Simulation summary

Crystal & Space group & Theory & Remark & Hole effective mass (harmonic mean over directions) [m_0] \\
\hline
ordered Cd$_{0.5}$Zn$_{0.5}$Se & #115 & DFT (PBEsol) & - & 0.187 \\
ordered Sn$_{0.5}$Ge$_{0.5}$S$_{0.5}$Te$_{0.5}$ & #26 & rev-vdW-DF2 & doubtful: the gap is so narrow that the bands may be inverted & 0.187 \\